The reaction O-H* + hexyne → O-(hexyne·H)* (hexyne = 3-hexyne) on native-oxide model for ruthenium consisting of a disordered RuO2 layer on Ru(0001) with 3.8 OH per square nanometre (at a gas pressure of 10 Pa, in a 1.57 nm² simulation cell) was studied in transition-state theory on rev-vdW-DF2//r2SCAN+rVV10 (remark: this method missed its lab check on sticking probabilities; a structure isn't fully relaxed; its electronic state is in doubt; one patch of a glass that a learned potential made; other bonds change too; the path was followed in a higher electronic state; with estimated vibrations), where its log10 of the rate constant of the reaction from the adsorbed state in s⁻¹ (250 °C) equals 0.4.